{"compound": "2H-CrS2", "system": "neutral v_Cr, supercell size: 24 atoms, chemical potential limit: Cr-rich", "method": "PET-OMat-S (machine-learned potential)", "remark": "doubtful: it includes the strain energy of another functional's geometry", "formation energy E_f [eV]": 5.0}
{"compound": "La4Pt3Au", "space_group": "Pmm2, #25", "system": "neutral La_i, pure-element reservoirs, 32-atom supercell", "method": "MACE-MPA-0 (machine-learned potential)", "formation energy E_f [eV]": 2.3}
{"compound": "Zr2V3Al", "space_group": "R-3m, #166", "system": "neutral Va_Al, pure-element reservoirs, 24-atom supercell", "method": "PBEsol+SOC", "formation energy E_f [eV]": 3.7}
{"compound": "Mg5LaY2", "space_group": "I4/mmm, #139", "system": "neutral v_Y, pure-element reservoirs, 40-atom supercell", "method": "rMS-RPBEl", "remark": "doubtful: it includes the strain energy of another functional's geometry", "formation energy E_f [eV]": 1.4}
{"compound": "TiNb4TaC6", "space_group": "P1, #1", "system": "neutral v_C (next to 4 Nb and 2 Ti), pure-element reservoirs, 36-atom supercell", "method": "PET-OMAD-S (machine-learned potential)", "formation energy E_f [eV]": 0.2}
{"compound": "Ca2AgZn3Sn4", "space_group": "P-4m2, #115", "system": "neutral Zn_Sn (site 1 of 3), pure-element reservoirs, 30-atom supercell", "method": "HSE", "remark": "doubtful: it includes the strain energy of another functional's geometry", "formation energy E_f [eV]": -0.1}
{"compound": "TiFe2Co5", "space_group": "I4/mmm, #139", "system": "neutral Co_Fe, pure-element reservoirs, 32-atom supercell", "method": "GGA-PBEsol", "formation energy E_f [eV]": 0.2}
{"compound": "La2Ni2GeSi", "space_group": "P-6m2", "system": "neutral Si vacancy, 24-atom cell, from the pure elements", "method": "GGA-PBEsol", "formation energy E_f [eV]": 2.6}
{"compound": "SrNi2As2O8", "space_group": "R-3, #148", "system": "neutral v_Ni, pure-element reservoirs, 52-atom supercell", "method": "r²SCAN", "formation energy E_f [eV]": 4.2}
{"compound": "TaW3Mo4", "space_group": "Pmmm, #47", "system": "neutral v_Mo (next to 8 W), pure-element reservoirs, 32-atom supercell", "method": "GGA-PBEsol", "formation energy E_f [eV]": 3.7}
{"compound": "Ca3Au4Ge2", "space_group": "C2/m, #12", "system": "neutral v_Ge, pure-element reservoirs, 36-atom supercell", "method": "PET-OMat-S (machine-learned potential)", "formation energy E_f [eV]": 1.0}
{"compound": "Ta2NbIr", "space_group": "P42/mmc", "system": "neutral Ir vacancy, 32-atom cell, from the pure elements", "method": "HSE", "remark": "doubtful: it includes the strain energy of another functional's geometry", "formation energy E_f [eV]": 6.6}
{"compound": "BaNiCu2", "space_group": "R3m, #160", "system": "neutral v_Cu (site 2 of 2), pure-element reservoirs, 32-atom supercell", "method": "GGA-PBEsol", "formation energy E_f [eV]": 0.9}
{"compound": "Mg14InBi", "space_group": "P4/mmm, #123", "system": "neutral v_Mg (site 5 of 5), pure-element reservoirs, 32-atom supercell", "method": "r²SCAN", "formation energy E_f [eV]": 0.6}
{"compound": "Sn2SiGe2", "space_group": "P1, #1", "system": "neutral Sn_i, pure-element reservoirs, 30-atom supercell", "method": "HSE", "remark": "doubtful: it includes the strain energy of another functional's geometry", "formation energy E_f [eV]": 3.6}
{"compound": "Mg2YPd4Sn", "space_group": "R-3m", "system": "neutral Mg vacancy, 32-atom cell, from the pure elements", "method": "GGA-PBEsol", "formation energy E_f [eV]": 1.9}
{"compound": "Rb5H3Cl2", "space_group": "C2/m, #12", "system": "neutral v_H (6-fold site), pure-element reservoirs, 30-atom supercell", "method": "GGA-PBEsol", "formation energy E_f [eV]": 0.9}
{"compound": "AgCrTiS4", "space_group": "P2, #3", "system": "neutral v_S (next to 2 Ag, 1 Cr and 2 Ti), pure-element reservoirs, 28-atom supercell", "method": "r2SCAN+rVV10", "formation energy E_f [eV]": 2.4}
{"compound": "Ge5Si", "space_group": "P2/m, #10", "system": "neutral v_Ge (site 1 of 5), supercell size: 72 atoms, chemical potential limit: Si-rich", "method": "MACE-MPA-0 (machine-learned potential)", "formation energy E_f [eV]": 2.1}
{"compound": "In5Ga3P6As2", "space_group": "Pm, #6", "system": "neutral v_P (site 5 of 6), pure-element reservoirs, 32-atom supercell", "method": "MS0", "remark": "doubtful: it includes the strain energy of another functional's geometry", "formation energy E_f [eV]": 2.5}
{"compound": "Na2ScCrO4", "space_group": "P2/m, #10", "system": "neutral v_O (3-fold site), pure-element reservoirs, 32-atom supercell", "method": "SCAN", "remark": "doubtful: it includes the strain energy of another functional's geometry", "formation energy E_f [eV]": 6.3}
{"compound": "Ge2Si9C", "space_group": "Cm, #8", "system": "neutral Ge_i, pure-element reservoirs, 36-atom supercell", "method": "HSE", "remark": "doubtful: it includes the strain energy of another functional's geometry", "formation energy E_f [eV]": 4.2}
{"compound": "Sc5In3N8", "space_group": "P2/m, #10", "system": "neutral v_Sc (site 2 of 4), pure-element reservoirs, 32-atom supercell", "method": "PET-MAD-S 1.6 (machine-learned potential)", "formation energy E_f [eV]": 9.8}
{"compound": "MgPt6Pd", "space_group": "Fm-3m", "system": "neutral Pt-on-Pd antisite, 32-atom cell, from the pure elements", "method": "PET-OMat-S (machine-learned potential)", "formation energy E_f [eV]": 0.0}